First-principles data

crystal & space group & case & theory & result \\
\hline
intermetallic Mn2FePb & No. 123 & - & WC & net magnetic moment 1.93 μB per atom \\
intermetallic Ir3Ga2Al & No. 123 & (001) plane strained biaxially by +0.75% & SevenNet-0 (machine-learned potential) & lowest optical phonon at the zone centre (negative if imaginary) 40.53 cm⁻¹ \\